Computed values

When an O atom (bonded to 2 Ga and 1 Zn at 1.82 to 1.98 Å) (the higher in coupling of 2 such) in amorphous Ga-Zn oxide (Ga:Zn = 1:2) (defect-free, quenched sample 1) is calculated with HSE06 on r2SCAN geometries (remark: such values missed their lab check; a learned potential made the glass), the C_Q (e²qQ/h) of ¹⁷O is 6.27 MHz.
We ran ωB97M-V without VV10//ωB97X-D3(BJ) on gaseous SbH2(iPr) (name: dihydrido(isopropyl)antimony) (remark: not checked against measurements) and found that its isotropic static electronic polarizability is 12.5 Å^3.
We ran r2SCAN+rVV10 on initially unpassivated, dimerized germanium (100) in the buckled p(2×2) structure, after taking up 0.8 HCl per nm² by adsorption (1.28 nm² surface cell) and found that its mean net atomic charge (Bader) before modification, surface Ge that gains 1 added Cl neighbors is 0.10 e, its q_Ge from Bader analysis, averaged over surface Ge with 1 bonded added Cl, after modification is 0.48 e, its initial mean bond distance to back-bonded Ge neighbors, intact bonds, for surface Ge that takes up 1 added Cl is 2.528 angstrom and its mean bond distance from surface Ge carrying 1 added Cl to its back-bonded Ge neighbors, intact bonds, after modification is 2.475 angstrom.
We ran harmonic transition-state theory on RPBE//rev-vdW-DF2 on the reaction HCl* + O* → OH* + Cl* on Si-terminated C54-TiSi2(111) and found that its log10 of the reverse rate constant in s⁻¹ at 300 °C, per site at unit coverages is 9.4.
We ran r2SCAN with HSE06 band edges on tungsten in an interstitial position (W_{i}) in fluorite calcium fluoride (μ_i = μ_i(pure element) for every species) (remark: a lower state may be missing; an unsure finite-size correction; not checked against measurements) and found that its ΔH_f (E_F = E_VBM + E_g/2) is 6.14 eV and its favoured charge state with the Fermi energy at the middle of the band gap is 2 e.
We ran DFT-r2SCAN on Ta substituting for Al at the Σ3 (112)[1-10] symmetric tilt grain boundary in CsCl-type NiAl (substituting for Al 1.3 Å from the boundary plane, one solute atom per 0.80 nm²) (remark: not checked against measurements) and found that its energy of the segregated solute minus that of the solute on a substitutional site in bulk NiAl is -0.04 eV.
We ran HSE06 on r2SCAN+rVV10 geometries on Y-substituted AlN in the rocksalt structure (Y cation-site fraction 8.33%) (fully relaxed, single Al44Y4N48 SQS) (remark: this method missed its lab check) and found that its calculated bandgap energy (counting any defect levels) is 4.13 eV.
When a neutral C vacancy in MoC (space group P-6m2) (rich limits set by the pure elements or spontaneous vacancies, ignoring other compounds) is calculated with RPBE on r2SCAN geometries (remark: not checked against measurements), the defect formation energy (Mo-rich) is 1.50 eV and the defect formation energy (C-rich) is 1.87 eV.
We ran CCSD(T)//ωB97X-D3(BJ) on the gas-phase proton-transfer reaction BCl3 + HCOOH → BCl2OCHO + HCl and found that its enthalpy change of the reaction at 298 K is -17.3 kJ/mol.
When an In atom (neighbours O at 2.04, 2.08, 2.08 and 2.09 Å; nearest metal In at 3.12 Å; 2.55 Å from the defect) at interstitial H (charge +1; as a hydroxyl; nearest metals Zn at 2.4 Å, In at 2.6 Å, Ga at 2.6 Å, In at 2.8 Å and In at 2.9 Å) in amorphous InGaZnO4 (cooled at 270 K/ps) is calculated with HSE06 on r2SCAN geometries (remark: such values missed their lab check, which had only other elements; a learned potential made the glass), the C_Q(¹¹⁵In) is -271 MHz and the η_Q is 0.49.
When paired tungsten and selenium vacancies on adjacent sites in freestanding monolayer 2H-WSe2 is calculated with rev-vdW-DF2 (remark: not checked against measurements), the formation energy when neutral (from bcc W and solid Se) is 6.01 eV, the ΔE_f, neutral charge state, W-rich conditions is 5.27 eV and the ΔE_f, neutral charge state, Se-rich conditions is 4.53 eV.
When a C dangling bond (backed by three Si) near the interface of nitrided SiO2 on 4H-SiC(11-20) (0.7 Å into the 4H-SiC from interface 2, total charge 0, reaction: C• + H2 → C-H + H) is calculated with DFT-r2SCAN (remark: one path at one site in one model; the same calculation in HSE06 missed its lab check), the E_a (forward) is 0.59 eV, the E_a,rev is 0.41 eV and the total-energy change from initial to final state is 0.17 eV.
We ran r2SCAN + SOC + Boltzmann transport with a constant mean free path on hexagonal SrNi2Al9 (space group P6/mmm, no. 191) (r2SCAN-relaxed structure) (remark: the same calculation in r2SCAN missed its lab check; the mean Hall coefficient's sign depends on the scattering that is assumed) and found that its weak-field ordinary Hall coefficient at 295 K with the magnetic field along the a axis is -1.41 ×10⁻¹⁰ m³/C, its normal Hall coefficient at 295 K in a weak magnetic field parallel to c (negative for n-type conduction) is -1.10 ×10⁻¹⁰ m³/C and its ordinary ⟨R_H⟩ (295 K, B → 0, orientation average) is -1.31 ×10⁻¹⁰ m³/C.
We ran B2GP-PLYP-D3(BJ)//ωB97X-D3(BJ) on the gas-phase electron-impact dissociative ionization e + YO(OH) → Y(OH)⁺ + O + 2e (remark: not checked against measurements) and found that its thermodynamic threshold (T = 0 K) is 12.19 eV.
We ran DFT-PBEsol on polar orthorhombic (Pca21) HfO2 ((111) film at +3% in-plane biaxial strain, single-domain switching, cross-plane oxygen motion through Pbcm) (remark: the same calculation in r2SCAN+rVV10 missed its lab check; real films switch at far lower fields) and found that its theoretical intrinsic coercivity from the steepest slope of the polarization-reversal path, forward is 18.2 MV/cm and its intrinsic coercive field for backward switching, from the steepest slope of the energy path is 18.1 MV/cm.
We ran PBE0-D3(BJ)//ωB97X-D3(BJ) on the gas-phase ligand-exchange reaction SiCl(CH3)3 + AlCl3 → SiCl2(CH3)2 + Al(CH3)Cl2 (remark: not checked against measurements) and found that its enthalpy barrier at 298 K with respect to the free reactants on the singlet potential energy surface is 118.4 kJ/mol.
When a surface Si atom (bonded to O, Si and Ge, and to C of the adsorbate; 1.4 Å below the adsorbate-free surface's top heavy atom) beside reacted InMe3 (split into C2H6In (on Ge and O) and CH3 (on Si)) on Si0.5Ge0.5(100) with Si–OH and Ge–H on every dimer, alternating sides along the dimer row (adsorbate coverage of 0.82 per nm²) is calculated with PBEsol ΔSCF on r2SCAN+rVV10 geometries (remark: its lab check passed, but had no case like this; one random arrangement of the alloy; other products may be lower), the Si 2p3/2 core-electron binding energy (CEBE) from the adsorbate-free substrate's vacuum level on a scale anchored to one measured line is 104.61 eV and the ΔBE(Si 2p3/2) vs. the substrate peak is 0.84 eV.
We ran RPBE ΔSCF on r2SCAN+rVV10 geometries on a C atom (in CHO2; bonded to 2 O, and to Rh of the surface) of reacted HCOOH (split into CHO2 (on Rh) and H (on Rh)) on bare Rh(111) (coverage 1.01 per nm²) (remark: other products may be lower) and found that its C 1s BE (vs. E_F, one-point calibration to experiment) is 286.72 eV.
When the reaction SiHCl3(g) → SiHCl2* + Cl* (dissociative adsorption) at neighbouring atoms of two dimers in one row (bare Si and bare Si) on H/Si(001)-(2×1), H-covered everywhere but the reaction site (2.36 nm² surface cell) is calculated with RPBE//r2SCAN+rVV10 (remark: r2SCAN+rVV10 missed its lab check on barriers), the activation barrier from the adsorbed state is 0.29 eV, the energy of the transition state above the separated reactants is 0.54 eV, the E_a,rev is 2.35 eV and the overall barrier height, largest energy difference between any state and a later, higher one is 0.54 eV.
When nitrogen substituting for oxygen (N_{O}) in cubic scandia (space group Ia-3, no. 206) (lowest-energy structure taken separately for each charge) is calculated with DFT-r2SCAN (remark: not checked against measurements), the lowest principal elastic dipole moment at charge -1 and E_F = E_v (positive sign: defect expands the lattice) is 2.9 eV, the elastic dipole tensor, middle principal component, q = -1, E_F at VBM, positive if the defect expands the lattice is 3.2 eV and the largest principal value of the elastic dipole tensor in charge state -1 with the Fermi level at the VBM (positive for lattice expansion) is 4.7 eV.
When an O atom (bonded to 2 In and 1 Ga at 1.89 to 2.12 Å) in amorphous In-Ga-Zn-O (In:Ga:Zn = 10:1:1) (quenched structure 3, no defects) is calculated with LAK on r2SCAN geometries (remark: such values missed their lab check; a learned potential made the glass), the C_Q (e²qQ/h) of ¹⁷O is 4.17 MHz.
When gaseous VO(OiPr) (name: isopropoxooxovanadium) is calculated with ωB97X-D3(BJ), the shortest centre–ligand V–O bond distance is 1.593 angstrom, the longest V–O distance from the central atom to a ligand is 1.834 angstrom and the O–V–O angle is 155 deg.
We ran optB88-vdW//rev-vdW-DF2 on the reaction 2 Ni2Si(s) + Si2H6(g) → 4 NiSi(s) + 3 H2(g) (remark: not checked against measurements) and found that its reaction energy (electronic) is -1.09 eV, its free energy of reaction, ΔG_r, at 200 °C and a partial pressure of 1 bar for each gas is -2.03 eV, its free energy of reaction, ΔG_r, at 300 °C and a partial pressure of 1 bar for each gas is -2.20 eV and its free energy of reaction, ΔG_r, at 400 °C and a partial pressure of 1 bar for each gas is -2.38 eV.
We ran CCSD(T)//ωB97X-D3(BJ) on BCl⁻ formation by electron attachment to gas-phase BOCl with loss of a neutral oxygen atom (remark: not checked against measurements) and found that its thermodynamic threshold (T = 0 K) is 8.19 eV.
We ran LAK on r2SCAN geometries on an In atom (bonded to 5 O and 1 H; to 6 O without the defect; 1.96 Å from the defect) at interstitial H (charge -1; as H on metal; nearest metals In at 1.9 Å, In at 2.0 Å, Ga at 2.6 Å, In at 2.9 Å and Ga at 3.4 Å) in amorphous ternary oxide containing indium and gallium in a mole ratio of 1 to 1 (remark: such values missed their lab check, which had only other elements; a learned potential made the glass; usually not the lowest form at this charge; includes a lasting rearrangement of the glass) and found that its C_Q(¹¹⁵In) is 135 MHz.
When the etch reaction ZrF4(s) + pyridine(g) → ZrF4(py)(g) (py = pyridine) of ZrF4(s) (space group C2/c) is calculated with rev-vdW-DF2//r2SCAN+rVV10 (remark: only r2SCAN+rVV10 has a lab check's verdict), the overall ΔE per removed atom is 0.89 eV.
We ran HSE06 on r2SCAN+rVV10 geometries on vacancy-compensated Be-doped ZrO2 (monoclinic, P21/c) with 3.12% Be on cation sites and 1.56% vacancies on O sites (fully relaxed, single Zr31BeO63 SQS) (remark: not checked against measurements) and found that its relative energy (polar Pca2_1 phase = 0) is -68.6 meV per formula unit.
We ran r2SCAN on r2SCAN+rVV10 geometries on the reaction Si-O + HF → Si-F + H-O of one molecule with one Si-O bond in SiO2 (amorphous) (single reaction site picked for a low TS: breaking bond 1.62 Å, first shell of attacked Si 4 O, first shell of leaving O 2 Si, angle at leaving atom 128°) (remark: not checked against measurements; a learned potential made the glass) and found that its energy of the pre-reaction complex relative to the gas-phase molecule and the bare glass is -0.30 eV.
When a Si dangling bond (backed by three O) near the interface of SiO2 on Si(001) under 1.5% biaxial tension (3.6 Å inside amorphous SiO2 from interface 2, E_F set at E_V of Si, exchange with H2 molecules) is calculated with HISS (remark: one site in one model; not checked against measurements), the E_f from the H-passivated site, q = +1 is 1.86 eV, the E_f from the H-passivated site, q = 0 is 2.03 eV and the E_f from the H-passivated site, q = -1 is 4.19 eV.
We ran HSE06 ΔSCF on r2SCAN geometries on a Zn atom (neighbours O at 1.94, 1.97 and 2.11 Å; H at 1.77 and 1.79 Å; nearest metal In at 2.87 Å; 1.77 Å from the defect) at an O vacancy holding two H (charge 0; as two H on metals; the missing O was bonded to 3 In and 1 Zn; nearest metals Zn at 1.9 Å, In at 2.1 Å, In at 2.2 Å, In at 2.7 Å and Zn at 3.2 Å) in amorphous ternary oxide containing indium and zinc in a mole ratio of 1 to 1 (remark: not checked against measurements; a learned potential made the glass) and found that its Zn 2p chemical shift in binding energy, referenced to the average of all Zn sites in the defect-free film is 0.01 eV.
We ran DFT-HSE06 on nitrogen in an interstitial position (N_{i}) in MgO (magnesium oxide) (lowest-energy state along the hop path) (remark: a rival form or path lies close; not checked against measurements) and found that its lowest principal elastic dipole moment at charge -1 and E_F = E_v (positive sign: defect expands the lattice) is 11.1 eV, its elastic dipole tensor, middle principal component, q = -1, E_F at VBM, positive if the defect expands the lattice is 22.1 eV and its largest principal value of the elastic dipole tensor in charge state -1 with the Fermi level at the VBM (positive for lattice expansion) is 22.7 eV.
We ran PBEsol on rescaled r2SCAN geometries on carbon in an interstitial position (C_{i}) in cubic ZrN (zirconium nitride) (space group Fm-3m, no. 225) (C pushes one N aside and takes its lattice position, CH4/H2 atmosphere at 1 bar of each gas, barring compound formation) (remark: not checked against measurements) and found that its log10 of the equilibrium concentration of dissolved C in atoms per host atom at 100 °C is -64.2, its log10 of the equilibrium concentration of dissolved C in atoms per host atom at 400 °C is -33.0 and its log10 of the equilibrium concentration of dissolved C in atoms per host atom at 800 °C is -18.3.